First-principles data

YScS3 (Pnma, orthorhombic), temperature: 300 by Boltzmann equation in PET-MAD, on a structure that the potential relaxed and DFT didn't → share of the lattice thermal conductivity that is tunnelling between modes at 300 K by the Boltzmann equation in a learned potential 15 %, share of the heat-carrying phonons' scattering that is by four-phonon collisions at 300 K by the Boltzmann equation in a learned potential 12 %, free path beyond which half of the heat is carried at 300 K by the Boltzmann equation in a learned potential 7.3 nm
VO(PO4) (P4/nmm, tetragonal), temperature: 300 by Boltzmann equation in PET-MAD, on a structure that the potential relaxed and DFT didn't → share of the lattice thermal conductivity that is tunnelling between modes at 300 K by the Boltzmann equation in a learned potential 9 %, share of the heat-carrying phonons' scattering that is by four-phonon collisions at 300 K by the Boltzmann equation in a learned potential 15 %, free path beyond which half of the heat is carried at 300 K by the Boltzmann equation in a learned potential 5.8 nm